{"formula": "anti-rutile dititanium nitride", "xc": "Meep, on r2SCAN", "WGP extinction ratio at 365 nm [dB]": 24.9, "WGP transmittance at 365 nm [%]": 65}
{"formula": "RbSrBiO3", "sg": "P213", "xc": "DD-r2SCANH with spin-orbit coupling", "offset of the lowest direct gap above the band gap computed with DD-r²SCANH [eV]": 0.02}
{"formula": "La2BeO4 (112) surface", "sg": "Pnma", "xc": "r2SCAN", "remark": "perhaps lowered by a distortion", "surface formation energy [J/m^2]": 0.69}
{"formula": "RbCuO", "sg": "I4/mmm", "case": "temperature: 300", "xc": "Boltzmann equation in r2SCAN+U", "κ_l,avg (300 K, phonon BTE, r2SCAN+U) [W/m-K]": 1.96, "κ_lat along the lowest-conductivity axis (T = 300 K, BTE, r²SCAN+U) [W/m-K]": 1.91, "κ_L,max/κ_L,min at 300 K from the r²SCAN+U phonon BTE": 1.08, "mean fractional phonon linewidth ⟨Γ/ω⟩ at T = 300 K from r²SCAN+U [%]": 3.7, "fraction of the lattice thermal conductivity from wave-like tunneling at 300 K in r2SCAN with a Hubbard U correction [%]": 9}
{"formula": "LiBaAgSiTe4 (100) surface", "sg": "I-4", "xc": "r2SCAN+rVV10", "surface formation energy [J/m^2]": 0.39}
{"formula": "Cs3TlSb2 (001) surface", "sg": "C2/m", "xc": "r2SCAN", "surface formation energy [J/m^2]": 0.13}
{"formula": "RhPO4 (rhodium(III) phosphate)", "sg": "Cmcm", "xc": "r2SCAN", "optical dielectric constant entering the Fröhlich polaron model": 4.87, "static dielectric constant used in the polaron calculation": 7.7}
{"formula": "ordered In0.75Ga0.25Se0.25S0.75", "sg": "Pm", "xc": "DD-r2SCANH with spin-orbit coupling", "theoretical bandgap [eV]": 2.16}
{"formula": "BeSiP2", "sg": "Pna21", "xc": "r2SCAN", "mean atomic volume [Å^3/atom]": 16.7}
{"formula": "Dy2O2Se", "sg": "P-3m1", "case": "temperature: 300", "xc": "r2SCAN", "κ_L along c at 300 K (r2SCAN-BTE) [W/m-K]": 10.62}
{"formula": "CaPb4Te5", "sg": "I4/m", "case": "temperature: 600, bands: hse06, carriers: holes, doping: 19", "xc": "r2SCAN's bands fitted to HSE06's (with spin-orbit coupling)", "band-gap energy of the bands employed, from HSE06 with spin-orbit coupling (SOC) [eV]": 0.82}
{"formula": "AgHg2AlTe4", "sg": "I-42m", "case": "temperature: 300", "xc": "Boltzmann equation in r2SCAN+rVV10", "mean κ_lat at T = 300 K obtained by solving the phonon Boltzmann equation with r2SCAN force constants [W/m-K]": 0.58, "lattice thermal conductivity along the least conductive direction at 300 K (BTE, r2SCAN) [W/m-K]": 0.46, "κ_L,max/κ_L,min at 300 K (r2SCAN, BTE)": 1.40, "average relative linewidth ⟨Γ/ω⟩ at 300 K from the r2SCAN phonon Boltzmann equation [%]": 7.35, "off-diagonal fraction κ_OD/κ_L at 300 K (BTE, r2SCAN) [%]": 16.56}